Sn2CuAuNi4 (#166), Li at the Ni position (next to 3 Au, 1 Cu, 6 Ni and 4 Sn), 1-in-16 replacement by GGA-PBEsol => N(E) within ~0.4 eV of E_F 0.508 states/eV per atom